Computed values

methylated a-SiO2 (SiOCH model) with 2.8 Si-CH3 and 1.4 OH per nm², bis(2,4-dimethylpentadienyl)ruthenium adsorbed on a full inhibitor layer of (dimethylamino)trimethylsilane (bound by SiMe3(NMe2) + H* → SiC3H9* + C2H7N; 0.7 per nm²), A = 1.45 nm², P = 10 Pa by transition-state theory on optB88-vdW//r2SCAN+rVV10 (remark: not checked against measurements; one patch of a glass that a learned potential made; the slab may have a lower form; with estimated vibrations) -> log10(equilibrium coverage) of the molecularly adsorbed species at 250 °C, as a fraction of sites and with reactions neglected -7.2